Task: estimate the Stillinger-Weber (force field) result for ordered Cd$_{0.6}$Zn$_{0.4}$Se$_{0.4}$Te$_{0.6}$ (Imm2, No. 44).
Answer: Hill shear modulus 21.99 GPa, Hill-averaged Young's modulus 57.56 GPa, Voigt-Reuss-Hill Poisson ratio ν$_{VRH}$ 0.309, longitudinal sound speed in the polycrystalline material 3.717 km/s, speed of sound (shear waves, polycrystal) 1.954 km/s and Debye temperature from elastic constants 211.5 K

Q: What does r²SCAN-L give for Sc$_{5}$Ru$_{4}$In (P4/mmm, No. 123)?
A: The formation energy from the elements is -0.59 eV atom⁻¹.

Task: estimate the DFT-PBEsol result for Pb4Mg2Se5Te (P-3m1) (remark: doubtful: the gap is so narrow that the bands may be inverted).
Answer: harmonic average of the effective mass of holes over crystal directions 0.122 m₀

Q: What does MACE-MPA-0 (machine-learned potential) give for Al$_{3}$BAs$_{3}$Sb (Amm2, No. 38)?
A: The V/N is 22.2 A^3/atom.

Q: What does DFT-PBEsol give for Cu$_{4}$InSn$_{2}$Sb (Pmm2, No. 25)?
A: The V/N is 17.8 A^3/atom.

Q: What does DFT-PBEsol give for BaCeFe2O6 (P4/mmm) (remark: doubtful)?
A: The DOS within ~0.2 eV of E$_{F}$ is 0.936 states/eV per atom, the spin polarization near the Fermi level is -78.35 % and the largest on-site spin moment is 2.302 μB.

When BaS (NaCl structure, Fm-3m) is measured, the band gap is 3.81 eV (2 K, indirect, X-Gamma).
Task: estimate the PBEsol+D3(BJ) result for BaS (P6$_{3}$mc, No. 186).
Answer: calculated band gap 2.59 eV

Q: What does mBEEF give for ZnBi$_{2}$ (P$\bar{3}$m1, No. 164) (remark: doubtful)?
A: The DOS within ~0.2 eV of E$_{F}$ is 0.421 states/eV per atom.

Q: What does DFT (r2SCAN) give for VNi$_{5}$ (C2/m, No. 12)?
A: The formation energy from the elements is -0.13 eV atom⁻¹.

Q: What does DFT (r2SCAN) give for Sr$_{2}$Au$_{3}$AlGe$_{4}$ (P$\bar{4}$m2, No. 115) (ε = +1.6% along [001], all other strain components zero)?
A: The DOS within ~0.2 eV of E$_{F}$ is 0.290 states/eV per atom.

Q: What does MACE-MPA-0 (machine-learned potential) give for Ti$_{3}$Ru$_{2}$Pt (P4/mmm, No. 123)?
A: The bulk elastic modulus is 190 GPa.

Task: estimate the AM05 result for Ti$_{4}$Mn$_{2}$Ir$_{4}$NiPtAl$_{4}$ (I$\bar{4}$2m, No. 121) (at the lattice parameters of Hf$_{4}$Mn$_{2}$Ir$_{4}$NiPtAl$_{4}$).
Answer: DOS within ~0.4 eV of E$_{F}$ 0.473 states/eV per atom

Q: What does DFT (r2SCAN) give for AgCuF$_{3}$ (Pm$\bar{3}$m, No. 221) (remark: doubtful)?
A: The density is 6.192 g/cm3.

Task: estimate the DFT (r2SCAN) result for AgCu$_{5}$ (P$\bar{6}$2m, No. 189).
Answer: bulk elastic modulus 145 GPa

Task: estimate the DFT-PBEsol result for Ta$_{2}$Nb$_{2}$C$_{5}$ (Cm, No. 8) (-2.4% (001) biaxial strain).
Answer: V/N 11.4 A^3/atom

Q: What does hybrid DFT (HSE06) give for Ag2F3 (R-3c) (started as R-3c) (remark: doubtful: it includes the strain energy of another functional's geometry)?
A: The formation energy from the elements is -1.00 eV atom⁻¹.